First-principles data

Cu2CoSnSe4 (copper cobalt tin selenide) in C2, #5 ((001) in-plane biaxial strain of +1%) was studied in GGA-PBEsol, where its magnetic moment per atom equals 0.0 μB/atom.

LaScHf2O7 in C2 (+1.6% uniaxial strain along [010]) was studied in GGA-PBEsol, where its cell parameter a equals 6.864 Å, its b lattice parameter equals 9.292 Å, its unit-cell parameter c equals 5.452 Å, its theoretical density equals 6.298 g/cm³, its mean nearest-neighbour (NN) spacing equals 2.007 Å and its shortest O–neighbor distance in the first coordination shell equals 1.954 Å.

HfSSe in P3m1 (P3m1 order with 50% unlike pairs) was studied in PBE+D3(BJ), where its cell parameter a equals 3.659 Å, its unit-cell parameter c equals 23.69 Å, its theoretical density equals 7.004 g/cm³ and its mean nearest-neighbour (NN) spacing equals 2.579 Å.

A sheet of HfSnSe2Te2 (+1% uniaxial strain in its plane, at right angles to a shortest lattice vector) was studied in GGA-PBE, where its cell parameter a equals 3.864 Å, its b lattice parameter equals 7.094 Å, its mean nearest-neighbour (NN) spacing equals 2.762 Å, its geometric thickness (center to center of the outermost atoms) equals 3.411 Å, its shortest Se–neighbor distance in the first coordination shell equals 2.626 Å and its distance from selenium to the furthest atom in its first coordination sphere equals 2.989 Å.